the aqueous cleavage of the Ti-N bond of Ti(NH2)3-NHTi(NH2)3 (a cluster model of a nitrogen-rich nitride of Ti) by HF (3 further explicit waters, etchant at 1 mol/L, a path on which the metal first binds the new group) was studied in ωB97M-V/C-PCM//B3LYP-D4 (remark: this method missed its lab check; the change with temperature is unreliable; the metal has fewer neighbors than in many solids, so may react far more easily than its film; the metal may hold too few waters; ωB97M-V's barriers on metals are below measured ones; forms with a further bridge, which can be much lower, were left out), where its log10 k (Eyring, per bond, k in s⁻¹, 80 °C, 1 M etchant) equals 8.5.
Within LC-ωPBE-D3(BJ)/SMD//B3LYP-D4, the aqueous cleavage of the Ge-S bond of GeH2(OH)-SGeH3 (a cluster model of GeS2) by HCl (3 further explicit waters, etchant at 1 mol/L, its parts already together, direct path with no adduct) (remark: this method missed its lab check; the change with temperature is unreliable) is found to have a log10 of the Eyring rate constant per bond (s⁻¹) at 80 °C and 1 M preassociated etchant of 2.7.
Within LC-ωPBE-D3(BJ)/SMD//B3LYP-D4, the aqueous oxidation of the Si-Si bond of SiH2(OH)-Si(SiH3)(GeH3)2 (a cluster model of SiGe) by HO2⁻ (3 further explicit waters, etchant at 1 mol/L, multistep oxidation) (remark: this method missed its lab check; the change with temperature is unreliable) is found to have a log10 k (Eyring, per bond, k in s⁻¹, 80 °C, 1 M etchant) of 3.7.
Within PBE0-D3(BJ)/SMD//B3LYP-D4, the aqueous cleavage of the Si-F bond of Si(OH)3-F by HO2⁻ (keeping its O-O bond) (3 additional explicit water molecules, 1 M etchant, associative mechanism) (remark: this method missed its lab check; the change with temperature is unreliable) is found to have a log10 k (Eyring, per bond, k in s⁻¹, 80 °C, 1 M etchant) of 7.1.
the aqueous cleavage of the Si-O bond of Si(OH)2F-OSi(OH)3 (a cluster model of SiO2) by water (helped by acetic acid) (3 additional explicit water molecules, 1 M etchant, associative mechanism) was studied in LC-ωPBE-D3(BJ)/SMD//B3LYP-D4 (remark: this method missed its lab check; the change with temperature is unreliable), where its log10 k (Eyring, per bond, k in s⁻¹, 80 °C, 1 M etchant) equals 3.4.
Within ωB97M-V/C-PCM//B3LYP-D4, Ga-As bond breaking by H2O in the water-solvated Ga(OH)2(H2O)-AsH2 cluster model of GaAs (no further explicit waters, etchant at 1 mol/L, hydrolysis) (remark: this method missed its lab check; the change with temperature is unreliable; the metal has fewer neighbors than in many solids, so may react far more easily than its film; the metal may hold too few waters; ωB97M-V's barriers on metals are below measured ones) is found to have a common logarithm of the transition-state theory (TST) rate per bond per second in pure water at 80 °C of -3.3 and a common logarithm of the transition-state theory (TST) rate per bond per second in pure water at 160 °C of -1.3.
the cleavage of the Ga–O bond in the Ga(OH)2(H2O)–OZn(OH)(H2O)2 cluster (a model of In, Ga, Zn or Sn oxide, e.g. IGZO or ITO) by aqueous HCl (explicit solvation by 3 extra waters, 1 molar etchant in preassociated form, bond from metal to entering group formed first) was studied in LC-ωPBE-D3(BJ)/SMD//B3LYP-D4 (remark: this method missed its lab check; the change with temperature is unreliable; the metal has fewer neighbors than in many solids, so may react far more easily than its film; the metal may hold too few waters; ωB97M-V's barriers on metals are below measured ones; forms with a further bridge, which can be much lower, were left out), where its log10 of the Eyring rate constant per bond (s⁻¹) at 80 °C and 1 M preassociated etchant equals 7.1.
Within PBE0-D3(BJ)/SMD//B3LYP-D4, the Si–O bond-breaking reaction in the etching of SiO2 by aqueous OH⁻ with N(CH3)4⁺, modeled by the Si(OSiH3)2(OH)-OSiH3 cluster (1 M pre-complexed etchant, +3 explicit H2O, associative route) (remark: this method missed its lab check; the change with temperature is unreliable) is found to have a log10 of the Eyring rate constant per bond (s⁻¹) at 80 °C and 1 M preassociated etchant of 2.4.
Within ωB97M-V/C-PCM//B3LYP-D4, Si–Si bond rupture in aqueous medium with HF as the etching species (silicon represented by the cluster Si(OH)3–SiH3) (6 additional explicit water molecules, 1 M etchant, associative mechanism) (remark: this method missed its lab check; the change with temperature is unreliable) is found to have a log10 k (Eyring, per bond, k in s⁻¹, 80 °C, 1 M etchant) of -0.3.
the aqueous cleavage of the Al-O bond of [Al(OH)(H2O)4-OH2]²⁺ by water (aqua ligand exchange, in pure water, 3 extra water molecules treated explicitly) was studied in DLPNO-CCSD(T)/CBS//B3LYP-D4 plus ωB97M-V/SMD solvation (remark: this method missed its lab check; the change with temperature is unreliable; continuum solvation is poor at so high a charge; ωB97M-V's barriers on metals are below measured ones), where its common logarithm of the transition-state theory (TST) rate per bond per second in pure water at 80 °C equals 8.7 and its common logarithm of the transition-state theory (TST) rate per bond per second in pure water at 160 °C equals 8.1.
Within LC-ωPBE-D3(BJ)/SMD//B3LYP-D4, the Si-N cleavage reaction in silicon nitride wet etching by aqueous OH⁻ (model cluster Si(NHSiH3)3-NH2) (3 additional explicit water molecules, 1 M etchant, associative mechanism) (remark: this method missed its lab check; the change with temperature is unreliable; ωB97M-V's Si-N barriers are far below those from measured etch rates) is found to have a log10 k (Eyring, per bond, k in s⁻¹, 80 °C, 1 M etchant) of 2.3.
Within r2SCAN-D4/SMD//B3LYP-D4, the aqueous cleavage of the Si-O bond of Si(OH)-O at a corner of the cage Si4O6, whose other corners bear H (a cluster model of SiO2) by OH⁻ (3 further explicit waters, etchant at 1 mol/L, associative path) (remark: this method missed its lab check; the change with temperature is unreliable) is found to have a log10 k (Eyring, per bond, k in s⁻¹, 80 °C, 1 M etchant) of 3.8.
the Si-Si bond-breaking attack of OH⁻(aq) on the Si(SiH3)2(OH)-SiH3 cluster model of silicon (1 further explicit water, etchant at 1 mol/L, associative path) was studied in DLPNO-CCSD(T)/CBS//B3LYP-D4 plus ωB97M-V/SMD solvation (remark: this method missed its lab check; the change with temperature is unreliable; with so few waters the separated reactants lie too high, so the etchant seems too reactive), where its log10 k (Eyring, per bond, k in s⁻¹, 80 °C, 1 M etchant) equals 3.1.
Within PBE0-D3(BJ)/SMD//B3LYP-D4, Ge(SiH3)(OH)2-H + HF (Ge-H cleavage in water, SiGe cluster model) (direct mechanism with no adduct intermediate, 3 additional explicit waters, etchant concentration 1 mol/L) (remark: this method missed its lab check; the change with temperature is unreliable; a lower path may exist; ωB97M-V's barriers for Ge and SiGe are far above those from measured etch rates) is found to have a log10 k (Eyring, per bond, k in s⁻¹, 80 °C, 1 M etchant) of -4.3.
Zn–O cleavage by H3PO4(aq) in Zn(OH)(H2O)2–OIn(OH)2(H2O) (In, Ga, Zn or Sn oxide model cluster, e.g. for IGZO or ITO) (3 additional explicit water molecules, 1 M etchant, pathway in which the metal first binds the incoming group) was studied in PBE0-D3(BJ)/SMD//B3LYP-D4 (remark: this method missed its lab check; the change with temperature is unreliable; the metal has fewer neighbors than in many solids, so may react far more easily than its film; the metal may hold too few waters; ωB97M-V's barriers on metals are below measured ones; forms with a further bridge, which can be much lower, were left out), where its log10 k (Eyring, per bond, k in s⁻¹, 80 °C, 1 M etchant) equals 9.3 and its log10 k (Eyring, per bond, k in s⁻¹, 160 °C, 1 M etchant) equals 9.9.
the cleavage of the Si–H bond in the silicon cluster model SiH2(SiH3)–H by HF in aqueous solution (direct mechanism with no adduct intermediate, 3 additional explicit waters, etchant concentration 1 mol/L) was studied in ωB97M-V/C-PCM//B3LYP-D4 (remark: this method missed its lab check; the change with temperature is unreliable), where its log10 k (Eyring, per bond, k in s⁻¹, 80 °C, 1 M etchant) equals -2.7.
HF-promoted aqueous Si–F hydrolysis in SiH(SiH3)2–F (a model cluster for Si after halogen etching) (direct mechanism with no adduct intermediate, 3 additional explicit waters, etchant concentration 1 mol/L) was studied in LC-ωPBE-D3(BJ)/SMD//B3LYP-D4 (remark: this method missed its lab check; the change with temperature is unreliable), where its log10 k (Eyring, per bond, k in s⁻¹, 80 °C, 1 M etchant) equals 1.9.
Within LC-ωPBE-D3(BJ)/SMD//B3LYP-D4, the aqueous cleavage of the Ge-Ge bond of GeHF2-GeH3 (a cluster model of germanium) by F⁻ (3 further explicit waters, etchant at 1 mol/L, associative path) (remark: this method missed its lab check; the change with temperature is unreliable; B3LYP-D4 and ωB97M-V disagree, so the saddle may be misplaced; ωB97M-V's barriers for Ge and SiGe are far above those from measured etch rates) is found to have a log10 k (Eyring, per bond, k in s⁻¹, 80 °C, 1 M etchant) of -10.6.
Within r2SCAN-D4/SMD//B3LYP-D4, the aqueous cleavage of the Si-Si bond of SiH3-SiH3 (a cluster model of silicon) by water (helped by ethylenediamine) (3 further explicit waters, etchant at 1 mol/L, associative path) (remark: this method missed its lab check; the change with temperature is unreliable) is found to have a log10 k (Eyring, per bond, k in s⁻¹, 80 °C, 1 M etchant) of 1.4.
the aqueous cleavage of the Si-O bond of Si(OSiH3)2(OH)-OSiH3 (a cluster model of SiO2) by water (helped by HF) (3 further explicit waters, etchant at 1 mol/L, associative path) was studied in PBE0-D3(BJ)/SMD//B3LYP-D4 (remark: this method missed its lab check; the change with temperature is unreliable), where its log10 k (Eyring, per bond, k in s⁻¹, 80 °C, 1 M etchant) equals -1.6.
hydrolytic Si–N scission by liquid H2O in a Si(OH)3-NHSiF3 cluster representing silicon nitride (3 additional explicit water molecules, pure water, associative mechanism) was studied in PBE0-D3(BJ)/SMD//B3LYP-D4 (remark: this method missed its lab check; the change with temperature is unreliable; ωB97M-V's Si-N barriers are far below those from measured etch rates), where its common logarithm of the transition-state theory (TST) rate per bond per second in pure water at 80 °C equals -0.6 and its common logarithm of the transition-state theory (TST) rate per bond per second in pure water at 160 °C equals 0.0.
Within LC-ωPBE-D3(BJ)/SMD//B3LYP-D4, the aqueous cleavage of the Si-Cl bond of SiH(SiH3)2-Cl (a cluster model of silicon after a halogen's etch) by OH⁻ (3 further explicit waters, etchant at 1 mol/L, direct path with no adduct) (remark: this method missed its lab check; the change with temperature is unreliable; rough, as its top isn't a saddle) is found to have a log10 k (Eyring, per bond, k in s⁻¹, 80 °C, 1 M etchant) of 5.3.
Within ωB97M-V/C-PCM//B3LYP-D4, the aqueous oxidation of the Ge-Sn bond of Ge(OH)3-SnH3 (a cluster model of GeSn) by HO2⁻ (3 further explicit waters, etchant at 1 mol/L, multistep oxidation) (remark: this method missed its lab check; the change with temperature is unreliable) is found to have a log10 k (Eyring, per bond, k in s⁻¹, 80 °C, 1 M etchant) of 5.1.
the wet-etch step in which aqueous H3PO4 breaks the Ga-N bond of [Ga(OH)3-NH2]⁻ (model cluster for GaN at high pH) (3 additional explicit water molecules, 1 M etchant, pathway in which the metal first binds the incoming group) was studied in PBE0-D3(BJ)/SMD//B3LYP-D4 (remark: this method missed its lab check; the change with temperature is unreliable; the metal has fewer neighbors than in many solids, so may react far more easily than its film; the metal may hold too few waters; ωB97M-V's barriers on metals are below measured ones), where its log10 k (Eyring, per bond, k in s⁻¹, 80 °C, 1 M etchant) equals 7.1 and its log10 k (Eyring, per bond, k in s⁻¹, 160 °C, 1 M etchant) equals 8.1.
Within ωB97M-V/C-PCM//B3LYP-D4, the wet chemical oxidation of the Si-Si bond of SiH2(OH)-SiH2SiH3 (Si cluster model) with aqueous H2O2 (microsolvated by 3 additional H2O, c(etchant) = 1 mol/L, oxidation in multiple steps) (remark: this method missed its lab check; the change with temperature is unreliable) is found to have a log10 k (Eyring, per bond, k in s⁻¹, 80 °C, 1 M etchant) of -4.8.
Si-H cleavage by H2O(l) in SiH2(SiH3)-H (cluster model for Si) (model with 3 extra explicit waters, reacting directly in pure water without forming an adduct) was studied in ωB97M-V/C-PCM//B3LYP-D4 (remark: this method missed its lab check; the change with temperature is unreliable), where its common logarithm of the transition-state theory (TST) rate per bond per second in pure water at 80 °C equals -9.1 and its common logarithm of the transition-state theory (TST) rate per bond per second in pure water at 160 °C equals -6.6.
the aqueous cleavage of the Si-O bond of Si(CH3)3-OSi(OH)3 (a cluster model of a silylated oxide or low-k film) by water (helped by acetic acid) (direct mechanism with no adduct intermediate, 3 additional explicit waters, etchant concentration 1 mol/L) was studied in r2SCAN-D4/SMD//B3LYP-D4 (remark: this method missed its lab check; the change with temperature is unreliable), where its log10 k (Eyring, per bond, k in s⁻¹, 80 °C, 1 M etchant) equals -1.4.
Within DLPNO-CCSD(T)/CBS//B3LYP-D4 plus ωB97M-V/SMD solvation, In-P bond breaking by H2O in the water-solvated In(OH)2(H2O)-PH2 cluster model of InP (no further explicit waters, etchant at 1 mol/L, hydrolysis) (remark: this method missed its lab check; the change with temperature is unreliable; a lower path may exist; the metal has fewer neighbors than in many solids, so may react far more easily than its film; the metal may hold too few waters; ωB97M-V's barriers on metals are below measured ones) is found to have a common logarithm of the transition-state theory (TST) rate per bond per second in pure water at 80 °C of -8.2 and a common logarithm of the transition-state theory (TST) rate per bond per second in pure water at 160 °C of -5.1.
Within LC-ωPBE-D3(BJ)/SMD//B3LYP-D4, Si–O bond cleavage in Si(OSiH3)3-OSiH3 (a cluster model of SiO2) by HF2⁻ in aqueous solution (3 additional explicit water molecules, 1 M etchant, associative mechanism) (remark: this method missed its lab check; the change with temperature is unreliable) is found to have a log10 k (Eyring, per bond, k in s⁻¹, 80 °C, 1 M etchant) of 1.8.
Within PBE0-D3(BJ)/SMD//B3LYP-D4, the aqueous oxidation of the Ge-S bond of GeH2(OH)-SGeH3 (a cluster model of GeS2) by H2O2 (3 further explicit waters, etchant at 1 mol/L, multistep oxidation) (remark: this method missed its lab check; the change with temperature is unreliable; leaves out a competing branch in which the oxidant splits; B3LYP-D4 and ωB97M-V disagree, so the saddle may be misplaced) is found to have a log10 k (Eyring, per bond, k in s⁻¹, 80 °C, 1 M etchant) of -8.7.
Si–C bond cleavage in Si(CH2SiH3)(OH)2-CH2SiH3 (SiC or SiCO cluster model) via acid hydrolysis with H3O⁺ in water (direct mechanism with no adduct intermediate, 3 additional explicit waters, etchant concentration 1 mol/L) was studied in LC-ωPBE-D3(BJ)/SMD//B3LYP-D4 (remark: this method missed its lab check; the change with temperature is unreliable; a lower path may exist; probably too high, as the hydronium must stay beside the bond), where its log10 k (Eyring, per bond, k in s⁻¹, 80 °C, 1 M etchant) equals -12.6 and its log10 k (Eyring, per bond, k in s⁻¹, 160 °C, 1 M etchant) equals -9.8.
the hydrolysis of the Ge–F bond in [GeF4–F]⁻ by H2O in aqueous solution (3 additional explicit water molecules, pure water, associative mechanism) was studied in r2SCAN-D4/SMD//B3LYP-D4 (remark: this method missed its lab check; the change with temperature is unreliable), where its common logarithm of the transition-state theory (TST) rate per bond per second in pure water at 80 °C equals 3.7 and its common logarithm of the transition-state theory (TST) rate per bond per second in pure water at 160 °C equals 5.3.